Calculations on gaseous FeBr2(CO) (name: dibromo(carbonyl)iron) with ωB97X-D3(BJ) yield a Fe-Br distance (center to ligand) of 2.301 Å, a Fe-C distance of 2.155 Å, a Br-Fe-Br angle of 153 degrees and a Br-Fe-C angle of 103 degrees.
Calculations on gaseous FeBr2⁺ (sextet, cation of: iron dibromide) with ωB97X-D3(BJ) yield a Fe-Br distance (center to ligand) of 2.187 Å and a Br-Fe-Br angle of 140 degrees.